First-principles data

Task: estimate the HSE06 with spin–orbit coupling result for free carriers (electrons) in Zn₃O₉S₂ [Cmcm].
Answer: Seebeck coefficient α for a doping density of 1e+18/cm³ at 900 K -535 uV/K, Seebeck coefficient α for a doping density of 1e+19/cm³ at 900 K -339 uV/K and Seebeck coefficient α for a doping density of 1e+20/cm³ at 900 K -156 uV/K

Q: What does r2SCAN with spin–orbit coupling give for free carriers (electrons) in SrCF [C2/m]?
A: The Seebeck coefficient α for a doping density of 1e+18/cm³ at 900 K is -718 uV/K, the Seebeck coefficient α for a doping density of 1e+19/cm³ at 900 K is -519 uV/K, the Seebeck coefficient α for a doping density of 1e+20/cm³ at 900 K is -324 uV/K and the Seebeck coefficient α for a doping density of 1e+21/cm³ at 900 K is -148 uV/K.

Q: What does r2SCAN with spin–orbit coupling give for valence-band holes in GaY₃C [Pm3̄m] (remark: The undoped crystal's own electrons and holes change the coefficient by 10 μV/K or more up to 10²⁰ per cm³ at 300 K, up to 10²⁰ at 600 K and up to 10²¹ at 900 K, and the second set's often at heavier doping and lower temperature too. Those values, of which some even have their sign reversed, hang on the overlap, and on giving electrons and holes the same relaxation time. r2SCAN can close a real gap. HSE06 gives these bands no gap)?
A: The Seebeck coefficient α for a doping density of 1e+18/cm³ at 900 K is -16 uV/K, the Seebeck coefficient α for a doping density of 1e+19/cm³ at 900 K is -14 uV/K, the Seebeck coefficient α for a doping density of 1e+20/cm³ at 900 K is 6 uV/K and the Seebeck coefficient α for a doping density of 1e+21/cm³ at 900 K is 109 uV/K.

Q: What does HSE06 with spin–orbit coupling give for valence-band holes in C₅H₈LiNO₄ [P1]?
A: The Seebeck coefficient α for a doping density of 1e+18/cm³ at 900 K is 794 uV/K, the Seebeck coefficient α for a doping density of 1e+19/cm³ at 900 K is 596 uV/K, the Seebeck coefficient α for a doping density of 1e+20/cm³ at 900 K is 397 uV/K and the Seebeck coefficient α for a doping density of 1e+21/cm³ at 900 K is 196 uV/K.

Q: What does r2SCAN with spin–orbit coupling give for valence-band holes in 2H-PbI₂ [P3̄m1]?
A: The Seebeck coefficient α for a doping density of 1e+18/cm³ at 900 K is 751 uV/K, the Seebeck coefficient α for a doping density of 1e+19/cm³ at 900 K is 553 uV/K, the Seebeck coefficient α for a doping density of 1e+20/cm³ at 900 K is 359 uV/K and the Seebeck coefficient α for a doping density of 1e+21/cm³ at 900 K is 182 uV/K.

Task: estimate the r2SCAN with spin–orbit coupling result for free carriers (electrons) in ZrCu₂Ba₂S₅ [C2/m] (remark: The undoped crystal's own electrons and holes change the coefficient by 10 μV/K or more up to 10¹⁹ per cm³ at 600 K and up to 10²⁰ at 900 K, and the second set's often at heavier doping and lower temperature too. Those values hang on the gap, and on giving electrons and holes the same relaxation time. r2SCAN usually makes a gap too narrow. HSE06 gives these bands a gap of 0.95 eV).
Answer: Seebeck coefficient α for a doping density of 1e+18/cm³ at 900 K -73 uV/K, Seebeck coefficient α for a doping density of 1e+19/cm³ at 900 K -131 uV/K, Seebeck coefficient α for a doping density of 1e+20/cm³ at 900 K -232 uV/K and Seebeck coefficient α for a doping density of 1e+21/cm³ at 900 K -79 uV/K

Q: What does HSE06 with spin–orbit coupling give for free carriers (electrons) in Na₂SiO₂(OH)₂·4H₂O [P1̄]?
A: The Seebeck coefficient α for a doping density of 1e+18/cm³ at 900 K is -552 uV/K, the Seebeck coefficient α for a doping density of 1e+19/cm³ at 900 K is -355 uV/K and the Seebeck coefficient α for a doping density of 1e+20/cm³ at 900 K is -170 uV/K.

Task: estimate the r2SCAN with spin–orbit coupling result for holes in Mg3TiO2(BO3)2 [Pmc21] (remark: The holes are so heavy that they may hop rather than move in bands, which the calculation assumes).
Answer: Seebeck coefficient α for a doping density of 1e+18/cm³ at 900 K 852 uV/K, Seebeck coefficient α for a doping density of 1e+19/cm³ at 900 K 654 uV/K, Seebeck coefficient α for a doping density of 1e+20/cm³ at 900 K 455 uV/K and Seebeck coefficient α for a doping density of 1e+21/cm³ at 900 K 254 uV/K

Q: What does HSE06 hybrid DFT give for valence-band holes in NdCsO₂ [P6₃/mmc]?
A: The Seebeck coefficient α for a doping density of 1e+18/cm³ at 900 K is 910 uV/K, the Seebeck coefficient α for a doping density of 1e+19/cm³ at 900 K is 712 uV/K, the Seebeck coefficient α for a doping density of 1e+20/cm³ at 900 K is 514 uV/K and the Seebeck coefficient α for a doping density of 1e+21/cm³ at 900 K is 318 uV/K.

Task: estimate the r2SCAN with spin–orbit coupling result for free carriers (electrons) in Li₅NCl₂ [R3̄m].
Answer: Seebeck coefficient α for a doping density of 1e+18/cm³ at 900 K -652 uV/K, Seebeck coefficient α for a doping density of 1e+19/cm³ at 900 K -454 uV/K, Seebeck coefficient α for a doping density of 1e+20/cm³ at 900 K -262 uV/K and Seebeck coefficient α for a doping density of 1e+21/cm³ at 900 K -102 uV/K

Task: estimate the HSE06 with spin–orbit coupling result for holes in Cd2SeS [I-42d].
Answer: Seebeck coefficient α for a doping density of 1e+18/cm³ at 900 K 705 uV/K, Seebeck coefficient α for a doping density of 1e+19/cm³ at 900 K 507 uV/K, Seebeck coefficient α for a doping density of 1e+20/cm³ at 900 K 314 uV/K and Seebeck coefficient α for a doping density of 1e+21/cm³ at 900 K 148 uV/K

Task: estimate the r2SCAN with spin–orbit coupling result for holes in Zn2SnS4 [I-42m].
Answer: Seebeck coefficient α for a doping density of 1e+18/cm³ at 900 K 779 uV/K, Seebeck coefficient α for a doping density of 1e+19/cm³ at 900 K 581 uV/K, Seebeck coefficient α for a doping density of 1e+20/cm³ at 900 K 384 uV/K and Seebeck coefficient α for a doping density of 1e+21/cm³ at 900 K 195 uV/K

Task: estimate the HSE06 with spin–orbit coupling result for free carriers (electrons) in In₄RhCa [Pmma].
Answer: Seebeck coefficient α for a doping density of 1e+18/cm³ at 900 K 2 uV/K, Seebeck coefficient α for a doping density of 1e+19/cm³ at 900 K 2 uV/K, Seebeck coefficient α for a doping density of 1e+20/cm³ at 900 K 2 uV/K and Seebeck coefficient α for a doping density of 1e+21/cm³ at 900 K 3 uV/K

Task: estimate the r2SCAN with spin–orbit coupling result for valence-band holes in InCuPt₂ [P4/mmm] (remark: The undoped crystal's own electrons and holes change the coefficient by 10 μV/K or more up to 10²¹ per cm³ at 300 K, up to 10²¹ at 600 K and up to 10²¹ at 900 K, and the second set's often at heavier doping and lower temperature too. Those values hang on the overlap, and on giving electrons and holes the same relaxation time).
Answer: Seebeck coefficient α for a doping density of 1e+18/cm³ at 900 K 1 uV/K, Seebeck coefficient α for a doping density of 1e+19/cm³ at 900 K 1 uV/K, Seebeck coefficient α for a doping density of 1e+20/cm³ at 900 K 1 uV/K and Seebeck coefficient α for a doping density of 1e+21/cm³ at 900 K 2 uV/K

Q: What does HSE06 with spin–orbit coupling give for holes in K4PdP2S8 [P-1]?
A: The Seebeck coefficient α for a doping density of 1e+18/cm³ at 900 K is 790 uV/K, the Seebeck coefficient α for a doping density of 1e+19/cm³ at 900 K is 592 uV/K, the Seebeck coefficient α for a doping density of 1e+20/cm³ at 900 K is 394 uV/K and the Seebeck coefficient α for a doping density of 1e+21/cm³ at 900 K is 199 uV/K.

Task: estimate the r2SCAN with spin–orbit coupling result for valence-band holes in LiCsSO₄ [Pnma].
Answer: Seebeck coefficient α for a doping density of 1e+18/cm³ at 900 K 850 uV/K, Seebeck coefficient α for a doping density of 1e+19/cm³ at 900 K 651 uV/K, Seebeck coefficient α for a doping density of 1e+20/cm³ at 900 K 453 uV/K and Seebeck coefficient α for a doping density of 1e+21/cm³ at 900 K 256 uV/K

Task: estimate the r2SCAN with spin–orbit coupling result for free carriers (electrons) in SnB₂S₄ [Cccm].
Answer: Seebeck coefficient α for a doping density of 1e+18/cm³ at 900 K -736 uV/K, Seebeck coefficient α for a doping density of 1e+19/cm³ at 900 K -538 uV/K, Seebeck coefficient α for a doping density of 1e+20/cm³ at 900 K -342 uV/K and Seebeck coefficient α for a doping density of 1e+21/cm³ at 900 K -155 uV/K

Task: estimate the HSE06 with spin–orbit coupling result for valence-band holes in V₂O₅ [Cmcm].
Answer: Seebeck coefficient α for a doping density of 1e+18/cm³ at 900 K 868 uV/K, Seebeck coefficient α for a doping density of 1e+19/cm³ at 900 K 670 uV/K, Seebeck coefficient α for a doping density of 1e+20/cm³ at 900 K 472 uV/K and Seebeck coefficient α for a doping density of 1e+21/cm³ at 900 K 272 uV/K

Q: What does r2SCAN with spin–orbit coupling give for holes in MgAl2Cl8 [C2/c] (remark: The holes are so heavy that they may hop rather than move in bands, which the calculation assumes)?
A: The Seebeck coefficient α for a doping density of 1e+18/cm³ at 900 K is 843 uV/K, the Seebeck coefficient α for a doping density of 1e+19/cm³ at 900 K is 644 uV/K, the Seebeck coefficient α for a doping density of 1e+20/cm³ at 900 K is 446 uV/K and the Seebeck coefficient α for a doping density of 1e+21/cm³ at 900 K is 247 uV/K.

Task: estimate the HSE06 with spin–orbit coupling result for free carriers (electrons) in Ba₂P₇Cl [P2₁/m].
Answer: Seebeck coefficient α for a doping density of 1e+18/cm³ at 900 K -655 uV/K, Seebeck coefficient α for a doping density of 1e+19/cm³ at 900 K -458 uV/K, Seebeck coefficient α for a doping density of 1e+20/cm³ at 900 K -265 uV/K and Seebeck coefficient α for a doping density of 1e+21/cm³ at 900 K -103 uV/K

Q: What does HSE06 with spin–orbit coupling give for valence-band holes in SnNS [P2₁/c]?
A: The Seebeck coefficient α for a doping density of 1e+18/cm³ at 900 K is 658 uV/K, the Seebeck coefficient α for a doping density of 1e+19/cm³ at 900 K is 460 uV/K, the Seebeck coefficient α for a doping density of 1e+20/cm³ at 900 K is 265 uV/K and the Seebeck coefficient α for a doping density of 1e+21/cm³ at 900 K is 96 uV/K.

Q: What does HSE06 with spin–orbit coupling give for valence-band holes in scheelite ZrGeO₄?
A: The Seebeck coefficient α for a doping density of 1e+18/cm³ at 900 K is 876 uV/K, the Seebeck coefficient α for a doping density of 1e+19/cm³ at 900 K is 677 uV/K, the Seebeck coefficient α for a doping density of 1e+20/cm³ at 900 K is 479 uV/K and the Seebeck coefficient α for a doping density of 1e+21/cm³ at 900 K is 282 uV/K.

Task: estimate the r2SCAN with spin–orbit coupling result for electrons in LaSi3N5 [P212121].
Answer: Seebeck coefficient α for a doping density of 1e+18/cm³ at 900 K -806 uV/K, Seebeck coefficient α for a doping density of 1e+19/cm³ at 900 K -607 uV/K, Seebeck coefficient α for a doping density of 1e+20/cm³ at 900 K -409 uV/K and Seebeck coefficient α for a doping density of 1e+21/cm³ at 900 K -211 uV/K

Task: estimate the r2SCAN with spin–orbit coupling result for free carriers (electrons) in Al₂Ag₂Te₃Se [C2].
Answer: Seebeck coefficient α for a doping density of 1e+18/cm³ at 900 K -410 uV/K, Seebeck coefficient α for a doping density of 1e+19/cm³ at 900 K -222 uV/K and Seebeck coefficient α for a doping density of 1e+20/cm³ at 900 K -101 uV/K